Calculated properties

formula  case  theory  remark  stable charge with the Fermi level at the VBM of GaN [e]  stable charge with the Fermi level at the CBM of GaN [e]
N vacancy with added F near the interface of SiO2 on the polar faces of GaN  1.3 Å into the GaN from interface 1, the Ga face, (0001), of GaN against SiO2  HISS  one site in one model; shallow levels aren't counted; its depth differs with its charge  2  0.00
an N dangling bond (backed by two Si and one Ga) near the interface of Si3N4 on the polar faces of GaN  1.4 Å into the amorphous Si3N4 from interface 1, the Ga face, (0001), of GaN against Si3N4  TASK  one site in one model; shallow levels aren't counted  0.00  -1
single nitrogen vacancy near the interface of fully strained Al0.25Ga0.75N on (0001)-oriented GaN  6.0 Å into the Al0.25Ga0.75N from interface 1, the Ga face, (0001), of GaN against Al0.25Ga0.75N, at a site bonded to 1 Al + 3 Ga  hybrid DFT (HSE06)  one site in one model; shallow levels aren't counted  3  1
an O vacancy near the interface of Al2O3 on GaN(0001)  4.8 Å into the amorphous Al2O3 from interface 1, the Ga face, (0001), of GaN against Al2O3, at a site bonded to 3 Al  TASK  one site in one model; shallow levels aren't counted; a lower structure may be missing  2  0.00